| formula | symmetry | system | theory | remark | E_vac − EF [eV] | measured |
|---|---|---|---|---|---|---|
| CoNiAl2 | P21 | (001) surface, film 9.1 angstroms in thickness | DFT-PBEsol | - | 4.5 | - |
| rocksalt indium nitride | - | (001) surface, film 14.0 angstroms in thickness | r²SCAN+D4 | - | 4.3 | - |
| ScZn3 | P63/mmc | (0001) surface, 8.8 Å film | DFT-PBE | - | 4.0 | - |
| Al3Ag | Pm-3m | (111) surface, film 9.4 angstroms in thickness | RPBE+D3 | - | 4.0 | - |
| WC-type molybdenum phosphide | - | (11-20) surface, film 6.4 angstroms in thickness | DFT-PBEsol | - | 4.6 | - |
| B31 nickel monosilicide | - | (001) surface, film 8.4 angstroms in thickness | DFT (LDA) | - | 4.6 | NiSi (Pnma): work function 4.84 eV |
| TcO2 | P21/c | (010) surface, 4.8 Å film | revPBE | - | 5.2 | - |
| L12 Pt3Zn | Pm-3m | (111) surface, film 4.5 angstroms in thickness | DFT (LDA) | - | 5.6 | - |
| Cu2Al3 | P-3m1 | (0001) surface, 5.0 Å film | DFT-PBEsol | - | 4.4 | - |
| TiTaNbC3 | Imm2 | (010) surface, film 8.8 angstroms in thickness | DFT-r2SCAN | - | 3.6 | - |
| Al2NP | R-3m | (10-10) surface, film 4.6 angstroms in thickness | DFT-r2SCAN | - | 5.0 | - |
| CuBiOTe | P4/nmm | (100) surface, film 4.0 angstroms in thickness | DFT-PBEsol | - | 3.8 | - |
| NbMoB4 | P6/mmm | (11-20) surface, film 9.2 angstroms in thickness | DFT-PBEsol | - | 5.1 | - |
| HfZrNbN3 | Imm2 | (010) surface, film 9.0 angstroms in thickness | DFT (LDA) | - | 2.9 | - |
| W2MoGe2Si4 | Fmm2 | (100) surface, film 4.6 angstroms in thickness | DFT-PBEsol | - | 4.7 | - |
| rock-salt ZrC | Fm-3m | (001) surface, 14.1 Å film | RPBE | - | 3.9 | ZrC (Fm-3m): work function 3.9 eV |
| VPtSi | F-43m | (110) surface, film 4.1 angstroms in thickness | RPBE | - | 4.2 | - |
| VSi | Amm2 | (010) surface, film 9.0 angstroms in thickness | DFT-PBE | - | 4.1 | - |
| ordered Mo0.75W0.25Si2 | Immm | (010) surface, film 3.9 angstroms in thickness | WC | - | 4.6 | - |
| CuSnO2 | P4mm | sheet, 3 layers | rev-vdW-DF2 | doubtful | 5.4 | - |
| RuNiSi4 | P4/mmm | (101) surface, film 12.8 angstroms in thickness | DFT-r2SCAN | - | 5.1 | - |
| HfPtSe3Te | Pm | two-dimensional structure, N = 2 layers | PBE+D3(BJ) | doubtful | 4.5 | - |
| ordered W0.6Mo0.4 | Fmmm | (010) surface, film 6.7 angstroms in thickness | vdW-DF2 | - | 4.6 | - |
| β-Sn | I41/amd | (110) surface, 10.5 Å film | DFT-PBE | - | 4.1 | Sn (β (white), I41/amd): work function 4.42 eV (photoelectric) |
| NbSe2 | P63/mmc | sheet, 2 layers | DFT (LDA) | doubtful | 5.8 | - |
| TiCoSi | Pnma | (010) surface, film 7.3 angstroms in thickness | DFT (LDA) | - | 4.5 | - |
| BeAlB | F-43m | (110) surface, film 8.7 angstroms in thickness | PBE+D3(BJ) | - | 4.5 | - |
| Ti2Ga | P63/mmc | (10-10) surface, 3.9 Å film | DFT-PBEsol | - | 4.0 | - |
| Mo2C | Pbcn | (001) surface, 10.4 Å film | DFT-PBE | - | 3.2 | Mo2C (phase not stated): work function 4.74 eV |
| Cd2P3Cl | C2/c | (001) surface, 15.1 Å film | DFT-PBEsol | - | 5.1 | - |
| Rb2SbCl6 | - | (111) film, about 12 Å thick | WC | - | 5.1 | - |
| NbFeSb (niobium iron antimonide) | F-43m | (110) surface, film 6.2 angstroms in thickness | DFT-r2SCAN | - | 4.1 | - |